Compound, Case, Method, Remark, Result
neutral hydrolysis of the Si–O bond of the borosilicate glass model cluster SiF₃–OB(OH)₂ in water, "microsolvated by 3 additional waters, in pure water, associative channel", r²SCAN-D4/SMD//B3LYP-D4, this method missed its lab check; the change with temperature is unreliable, lg(k/s⁻¹) per bond from Eyring theory in pure H2O at 80 °C 7.7; lg(k/s⁻¹) per bond from Eyring theory in pure H2O at 160 °C 7.4
aqueous Si-C bond breaking by two HF etchant molecules in the Si(OH)₃-CH₃ cluster model of low-k carbon-doped oxide, "associative reaction path, 1 M etchant as a preformed complex, 3 added explicit waters", DLPNO-CCSD(T)/CBS//B3LYP-D4 plus ωB97M-V/SMD solvation, this method missed its lab check; the change with temperature is unreliable, log10 of the reaction rate per bond in 1/s from the Eyring equation at 80 °C with the preassociated etchant complex at 1 M -15.4
the aqueous cleavage of the Si-N bond of SiF3-N(SiH3)2 (a cluster model of silicon nitride) by OH⁻, "3 further explicit waters, etchant at 1 mol/L, associative path", ωB97M-V/C-PCM//B3LYP-D4, this method missed its lab check; the change with temperature is unreliable; ωB97M-V's Si-N barriers are far below those from measured etch rates, log10 of the Eyring rate constant per bond (s⁻¹) at 80 °C and 1 M etchant 0.1
the aqueous oxidation of the Si-Ge bond of Si(OSiH3)(GeH3)2-GeH3 (a cluster model of SiGe under its native oxide) by peracetic acid, "3 further explicit waters, etchant at 1 mol/L, one-step oxidation", r²SCAN-D4/SMD//B3LYP-D4, this method missed its lab check; the change with temperature is unreliable; ωB97M-V's barriers for Ge and SiGe are far above those from measured etch rates, log10 of the Eyring rate constant per bond (s⁻¹) at 80 °C and 1 M etchant 2.4
acidic hydrolysis of SiH(SiH₃)₂–Cl (a cluster model for Si after halogen-based etching) at its Si–Cl bond by H₃O⁺ in water, "microsolvated by 3 additional H2O, c(etchant) = 1 mol/L, direct path without an adduct", r²SCAN-D4/SMD//B3LYP-D4, "this method missed its lab check; the change with temperature is unreliable; probably too high, as the hydronium must stay beside the bond", log10 of the Eyring rate constant per bond (s⁻¹) at 80 °C and 1 M etchant -4.4; log10 of the Eyring rate constant per bond (s⁻¹) at 160 °C and 1 M etchant -3.0
aqueous cleavage of the Si-O bond of Si(OH)3-OAs(OH)2 (a cluster model of arsenic-doped oxide) by HF with H3O⁺, "associative reaction path, 1 M etchant as a preformed complex, 3 added explicit waters", ωB97M-V/C-PCM//B3LYP-D4, this method missed its lab check; the change with temperature is unreliable, log10 of the reaction rate per bond in 1/s from the Eyring equation at 80 °C with the preassociated etchant complex at 1 M 3.6
HF₂⁻ attack on Ge(SiH₃)₂(OH)–H (molecular model of SiGe) in water with rupture of the Ge–H bond, "microsolvated by 3 additional H2O, c(etchant) = 1 mol/L, direct path without an adduct", LC-ωPBE-D3(BJ)/SMD//B3LYP-D4, this method missed its lab check; the change with temperature is unreliable; ωB97M-V's barriers for Ge and SiGe are far above those from measured etch rates, log10 of the Eyring rate constant per bond (s⁻¹) at 80 °C and 1 M etchant -6.2
OH⁻-mediated Ga–P bond scission in the GaP model cluster Ga(OH)₂(H₂O)-PH₂ in water, "1 further explicit water, etchant at 1 mol/L, hydrolysis", DLPNO-CCSD(T)/CBS//B3LYP-D4 plus ωB97M-V/SMD solvation, "this method missed its lab check; the change with temperature is unreliable; the metal has fewer neighbors than in many solids, so may react far more easily than its film; the metal may hold too few waters; with so few waters the separated reactants lie too high, so the etchant seems too reactive; ωB97M-V's barriers on metals are below measured ones", log10 of the Eyring rate constant per bond (s⁻¹) at 80 °C and 1 M etchant -2.8
the aqueous cleavage of the Ge-N bond of Ge(OH)3-NH2 (a cluster model of the oxidised surface of a nitride of Ge) by H2O2 (keeping its O-O bond), "3 further explicit waters, etchant at 1 mol/L, associative path", PBE0-D3(BJ)/SMD//B3LYP-D4, this method missed its lab check; the change with temperature is unreliable, log10 of the Eyring rate constant per bond (s⁻¹) at 80 °C and 1 M etchant 5.2
HF₂⁻ attack on SiH(SiH₃)₂-H (a cluster representing silicon) with Si–H cleavage in water, "associative pathway, 3 additional explicit waters, etchant concentration 1 mol/L", LC-ωPBE-D3(BJ)/SMD//B3LYP-D4, this method missed its lab check; the change with temperature is unreliable, log10 of the Eyring rate constant per bond (s⁻¹) at 80 °C and 1 M etchant -0.8
"the aqueous cleavage of the Si-Si bond of SiF2-Si on an edge of a ten-atom cage cut from silicon and capped with H, as on a (100) face (a cluster model of silicon) by OH⁻", "3 further explicit waters, etchant at 1 mol/L, associative path", LC-ωPBE-D3(BJ)/SMD//B3LYP-D4, "this method missed its lab check; the change with temperature is unreliable; rough, as its top isn't a saddle", log10 of the Eyring rate constant per bond (s⁻¹) at 80 °C and 1 M etchant 4.8
reaction of HF(aq) with the low-k SiOCH model cluster Si(CH₃)₂F-OSiH₃ that cleaves the Si–O bond, "associative pathway, 3 additional explicit waters, etchant concentration 1 mol/L", ωB97M-V/C-PCM//B3LYP-D4, this method missed its lab check; the change with temperature is unreliable, log10 of the Eyring rate constant per bond (s⁻¹) at 80 °C and 1 M etchant -0.2